DFT (PBEsol) gives a neutral vacancy on the Te sublattice (site 2 of 2) in Fr3TeSe [P3, no. 143] (30-atom cell) (remark: doubtful: the moment doesn't fit the electron count, so bands are partly filled on this k-mesh) a total magnetic moment per cell of 0.750 Bohr magnetons and a maximum local spin moment of 0.014 Bohr magnetons.

DFT (PBEsol) predicts that P substituting for O (6-fold site) in Ba4CeMn3O12 [R-3m] (1 in 36) (remark: not the ground state; doubtful) has a total magnetic moment per cell of 26 Bohr magnetons.

TPSS gives Ir substituting for Ge in α-cristobalite GeO2 [P41212] (1 in 8) a total magnetic moment per cell of 3 Bohr magnetons and a maximum local spin moment of 1.776 Bohr magnetons.

r²SCAN+rVV10 gives Ni substituting for Al (next to 3 P and 1 Sb) in Ga3AlP3Sb [P3m1] (1 in 6) (remark: doubtful: the moment doesn't fit the electron count, so bands are partly filled on this k-mesh) a total magnetic moment per cell of 1.75 Bohr magnetons and a maximum local spin moment of 1.050 Bohr magnetons.

HSE06 hybrid DFT predicts that Se substituting for Cl in Cs2TlRhCl6 [Fm-3m] (1 in 24) has a total magnetic moment per cell of 1 Bohr magnetons and a maximum local spin moment of 0.475 Bohr magnetons.

r2SCAN meta-GGA gives a Sb-for-S substitution in MgHgZn2S4 [I-42m, no. 121] (1 in 16) (remark: doubtful) a total magnetic moment per cell of 0.333 Bohr magnetons and a maximum local spin moment of 0.091 Bohr magnetons.

DFT (PBEsol) predicts that a vanadium-for-Mo substitution in sodium hexachloromolybdate(III) (Na3MoCl6) [P-31c, no. 163] (1 in 4) has a total magnetic moment per cell of 11 Bohr magnetons and a maximum local spin moment of 2.150 Bohr magnetons.

r²SCAN+rVV10 gives a Co-for-Si substitution in zinc orthosilicate-V [Imma, no. 74] (1 in 4) a total magnetic moment per cell of 5 Bohr magnetons and a maximum local spin moment of 3.020 Bohr magnetons.

r²SCAN+rVV10 gives a Cr-for-Pt substitution in HfZrPtSe6 [Cm, no. 8] (25% Cr) (remark: doubtful: the moment doesn't fit the electron count, so bands are partly filled on this k-mesh) a total magnetic moment per cell of 2.849 Bohr magnetons and a maximum local spin moment of 2.924 Bohr magnetons.

r2SCAN meta-GGA gives Re substituting for Cd in CdAs2 [I4122] (1 in 8) a total magnetic moment per cell of 0.994 Bohr magnetons and a maximum local spin moment of 0.541 Bohr magnetons.

AM05 predicts that Mg substituting for Pt in VPt3 [Pm-3m] (4.17% Mg) (remark: doubtful: the k-mesh, or the interpolation on it, may be too coarse) has a total magnetic moment per cell of 11.41 Bohr magnetons.

DFT-LDA gives a Sb-for-S substitution (next to 4 Cd) in ordered Cd0.75Hg0.25S [P-4m2, no. 115] (1 in 16) (remark: doubtful) a total magnetic moment per cell of 0.282 Bohr magnetons and a maximum local spin moment of 0.139 Bohr magnetons.

TASK predicts that a Cl-for-F substitution in LiOsF6 [R-3, no. 148] (16.7% Cl) has a total magnetic moment per cell of 3 Bohr magnetons and a maximum local spin moment of 2.409 Bohr magnetons.

DFT (PBEsol) gives a Ta-for-Zn substitution in wurtzite-derived zinc silicon nitride (1 in 8) (remark: doubtful) a total magnetic moment per cell of 1.074 Bohr magnetons and a maximum local spin moment of 0.412 Bohr magnetons.

DFT-LDA gives Cl substituting for O (site 2 of 2) in K3YB2O6 [Pnnm] (1 in 24) (remark: doubtful) a total magnetic moment per cell of 0.017 Bohr magnetons and a maximum local spin moment of 0.002 Bohr magnetons.

r2SCAN meta-GGA gives a Cd-for-Al substitution in Ac2VAlO6 [Fm-3m, no. 225] (1 in 4) a total magnetic moment per cell of 7 Bohr magnetons and a maximum local spin moment of 1.908 Bohr magnetons.

DFT-LDA predicts that B24AuSi7 [Cm] (close pair) (remark: doubtful) has a total magnetic moment per cell of 0.181 Bohr magnetons and a maximum local spin moment of 0.015 Bohr magnetons.

r2SCAN meta-GGA predicts that a Sb-for-Ca substitution in a sheet of CaFAt (1 in 8) has a total magnetic moment per cell of 1 Bohr magnetons and a maximum local spin moment of 0.560 Bohr magnetons.

r2SCAN meta-GGA gives I substituting for S (site 2 of 3) in Cu2ZnSiS4 [Pmn21] (1 in 16) a total magnetic moment per cell of 1 Bohr magnetons and a maximum local spin moment of 0.251 Bohr magnetons.

DFT (PBEsol) gives Mn substituting for Hg in Cu2HgSnTe4 [I-42m] (1 in 4) a total magnetic moment per cell of 4.991 Bohr magnetons and a maximum local spin moment of 4.155 Bohr magnetons.

HSE06 hybrid DFT gives a neutral Cd-on-Te antisite in Cd3S2Te [P63mc] (48-atom cell) (remark: doubtful: the moment doesn't fit the electron count, so bands are partly filled on this k-mesh) a total magnetic moment per cell of 1.5 Bohr magnetons and a maximum local spin moment of 0.134 Bohr magnetons.

DFT (PBEsol) gives Re substituting for Sn in Ca2SnO4 [Pbam] (1 in 4) a total magnetic moment per cell of 2.938 Bohr magnetons and a maximum local spin moment of 1.595 Bohr magnetons.

AM05 gives a Cr-for-vanadium substitution in tetragonal zircon bismuth vanadium tetraoxide [I41/amd, no. 141] (1 in 6) a total magnetic moment per cell of 1 Bohr magnetons and a maximum local spin moment of 0.787 Bohr magnetons.

r2SCAN meta-GGA predicts that a neutral vacancy on the P sublattice (site 2 of 7) in Ga4B3P7 [Cm, no. 8] (42-atom cell) has a total magnetic moment per cell of 1 Bohr magnetons and a maximum local spin moment of 0.247 Bohr magnetons.